{"compound": "InP with 1×10¹³ cm⁻³ Cd at +0.5% strain", "method": "VASP (r2SCAN)", "E_B [meV]": 43.3, "root mean square (RMS) radius [nm]": 2.38, "carrier freeze-out temperature [K]": 50.0}
{"compound": "GaP with 1.2×10¹⁵ cm⁻³ Mg at +0.43% strain", "method": "VASP (r2SCAN)", "E_B [meV]": 46.3, "root mean square (RMS) radius [nm]": 2.44, "carrier freeze-out temperature [K]": 84.4}